First-principles data

Within r²SCAN, a (010) slab of monoclinic InCuSTe (Cc) (8.2 Å film) is found to have an ionization energy of 5.06 eV.
Within HSE12, a freestanding sheet of monoclinic ordered Sn$_{0.5}$Ge$_{0.5}$Se$_{2}$ (C2/c) (1 layer) is found to have an ionization energy of 6.52 eV.